PBEsol gives Cd4Te3Se (space group Pm-3m) (remark: doubtful: the cell and its end members may not have kept one structure) a formation energy referenced to the Fm-3m phases of CdTe and CdSe of 24.25 meV per atom. PBEsol+D3 gives Cd2TeSe (space group P4/mmm) (remark: doubtful: it includes the strain energy of another functional's geometry) a formation energy referenced to the Fm-3m phases of CdTe and CdSe of 33.82 meV per atom.